Calculated properties

reaction CuI* + SiH3* → Cu* + SiH3I* on Cu(111) / RPBE//rev-vdW-DF2 / E_act vs. separately adsorbed reactants 1.12 eV
CH₃CH₂OH* + Cl* → CH₃CH₂O* + HCl* step on the (110) surface of W / RPBE//rev-vdW-DF2 (remark: a lower path, on which other bonds change too, may exist) / E_act vs. separately adsorbed reactants 1.23 eV
reaction Ni(Me-amd)2* + H* → Ni(Me-amd)* + HMe-amd* on Al/Ni-terminated NiAl(110), HMe-amd: N,N'-dimethylacetamidine, Me-amd: N,N'-dimethylacetamidinate / r²SCAN+rVV10//rev-vdW-DF2 (remark: the same calculation in rev-vdW-DF2 missed its lab check; the saddle is only one stage's, and another may be higher; DFT didn't follow the whole path) / E_act vs. separately adsorbed reactants 1.25 eV
reaction Ru(dmbd)* + O* → Ru* + CH3C(CH2)C(CH2)(CH3)O* on Ru(0001), dmbd: 2,3-dimethylbutadiene / optB88-vdW//rev-vdW-DF2 (remark: the same calculation in rev-vdW-DF2 missed its lab check; the saddle is only one stage's, and another may be higher; DFT didn't follow the whole path) / E_act vs. separately adsorbed reactants 2.70 eV
reaction Cu(hfac)* + H* → Cu* + Hhfac* on Al-terminated θ-CuAl2(001), Hhfac: hexafluoroacetylacetone (enol), hfac: hexafluoroacetylacetonate / optB88-vdW//rev-vdW-DF2 (remark: the same calculation in rev-vdW-DF2 missed its lab check; a lower path, on which other bonds change too, may exist) / E_act vs. separately adsorbed reactants 1.66 eV
CH₃NC(CH₃)NC* + O* → CH₂NC(CH₃)NC* + OH* step on the (111) surface of Ir / RPBE//rev-vdW-DF2 / E_act vs. separately adsorbed reactants 1.37 eV
CH₃CNC* + O* → CH₂CNC* + OH* step on the (111) surface of Rh / optB88-vdW//rev-vdW-DF2 (remark: the same calculation in rev-vdW-DF2 missed its lab check) / E_act vs. separately adsorbed reactants 1.14 eV
the reaction Al(CH3CH(CH2)CH3)3Cl* + Ti(CH3)Cl2* → Al(CH3CH(CH2)CH3)2Cl* + Ti(CH3CH(CH2)CH3)(CH3)Cl2* on Al-terminated Al3Ti(110) / r²SCAN+rVV10//rev-vdW-DF2 (remark: the same calculation in rev-vdW-DF2 missed its lab check; may include the slab's own magnetism) / E_act vs. separately adsorbed reactants 1.06 eV
the reaction Ta(CH3)3(NH2)Cl2* + H* → Ta(CH3)2(NH2)Cl2* + CH4* on N-terminated ε-TaN(10-11) / optB88-vdW//rev-vdW-DF2 (remark: the same calculation in rev-vdW-DF2 missed its lab check; a bond is so stretched that an adsorbate may be little more than its pieces; a pose with a barely broken bond is lower; the barrier may be far too high, as the path may not begin at the reactant's lowest pose; the path may not begin at the reactant's pose) / E_act vs. separately adsorbed reactants 1.51 eV
Langmuir–Hinshelwood step Al(CH₃)₂* + MoO₂I₂* → Al(CH₃)₂I* + MoO₂I* on Mo(321) / r²SCAN+rVV10//rev-vdW-DF2 (remark: the same calculation in rev-vdW-DF2 missed its lab check; the barrier may be too low, as DFT didn't follow the whole path; only an estimate, as no saddle converged; the top lies below the separated reactants or products) / E_act vs. separately adsorbed reactants 0.21 eV
conversion of MoF₂* and H* into MoF* and HF* over the silicon-terminated (101̄1) facet of hexagonal MoSi₂ / r²SCAN+rVV10//rev-vdW-DF2 (remark: the same calculation in rev-vdW-DF2 missed its lab check; the saddle is only one stage's, and another may be higher; DFT didn't follow the whole path) / E_act vs. separately adsorbed reactants 1.34 eV
ALD surface step CoH* + H* → Co* + H₂* on the Al/Co-terminated CoAl(110) slab / optB88-vdW//rev-vdW-DF2 (remark: the same calculation in rev-vdW-DF2 missed its lab check; the program warned about an electronic state; probably too high; only an estimate, as no saddle converged) / E_act vs. separately adsorbed reactants 0.95 eV